Simulation summary

Crystal  Case  Functional  Remark  Result
an isolated pair of neutral C and Tc atoms  lowest electronic state found, relative to the separate atoms  scalar-relativistic r²SCAN  not checked against measurements; r2SCAN's free Tc atom has a configuration that isn't the lowest in CCSD(T)  interaction energy (1.3 Å apart) -1.133 eV; interaction energy (1.4 Å apart) -4.082 eV
isolated system of one neutral boron atom and one neutral silicon atom  lowest potential curve found, separated-atom asymptote set to zero  scalar-relativistic MP2  not checked against measurements  interaction energy (0.3 Å apart) 796.1 eV; interaction energy (0.35 Å apart) 562.6 eV; interaction energy (0.4 Å apart) 403.5 eV; interaction energy (0.45 Å apart) 294.1 eV; interaction energy (0.5 Å apart) 218.0 eV; interaction energy (0.6 Å apart) 126.3 eV
isolated system of one neutral indium atom and one neutral xenon atom  lowest potential curve found, separated-atom asymptote set to zero  scalar-relativistic PBE0  not checked against measurements  interaction energy (0.8 Å apart) 756.7 eV; interaction energy (0.9 Å apart) 483.2 eV; interaction energy (1 Å apart) 308.6 eV; interaction energy (1.1 Å apart) 200.0 eV; interaction energy (1.2 Å apart) 132.8 eV; interaction energy (1.3 Å apart) 90.24 eV
an isolated pair of neutral O and Rb atoms  lowest electronic state found, relative to the separate atoms  scalar-relativistic MP2  not checked against measurements  interaction energy (1 Å apart) 43.77 eV; interaction energy (1.1 Å apart) 25.66 eV; interaction energy (1.2 Å apart) 15.10 eV; interaction energy (1.3 Å apart) 8.802 eV; interaction energy (1.4 Å apart) 4.907 eV; interaction energy (1.5 Å apart) 2.384 eV